{"formula": "low-cristobalite SiO2(101) (single-silanol coverage: 4.9 nm⁻²)", "case": "band of the symmetric Ir-C stretch of CH bonded to two C and Ir (one mode per cell) at the reacting site after the step O-H* + Ir(MeCp)(chd) → O-Ir(chd)* + MeCpH (chd = 1,3-cyclohexadiene), cell area 1.6 nm²", "xc": "r2SCAN+rVV10", "remark": "such values missed their lab check in r2SCAN+rVV10; the product may have lower forms", "harmonic normal-mode frequency [1/cm]": 426, "harmonic band position after H → D exchange [1/cm]": 392}